Simulation summary

crystal  symmetry  functional  result
Bi$_{24}$O$_{37}$  P1, triclinic  r²SCAN  volumetric mass density 8.90 g/cm³; decomposition energy ΔE$_{d}$ (compound minus competing phases) 18 meV atom⁻¹; E$_{coh}$ per atom 3.87 eV/atom
CdInBr3  Pnma  r²SCAN+rVV10  volumetric mass density 5.16 g/cm³; decomposition energy ΔE$_{d}$ (compound minus competing phases) 40 meV atom⁻¹; E$_{coh}$ per atom 2.57 eV/atom
Sr2InMoO5N  Cmc21  r²SCAN  volumetric mass density 4.80 g/cm³; decomposition energy ΔE$_{d}$ (compound minus competing phases) 128 meV atom⁻¹; E$_{coh}$ per atom 5.22 eV/atom
Sr$_{2}$Mn$_{2}$O$_{5}$  Pbam, orthorhombic  r²SCAN+U  volumetric mass density 5.35 g/cm³; decomposition energy ΔE$_{d}$ (compound minus competing phases) -20 meV atom⁻¹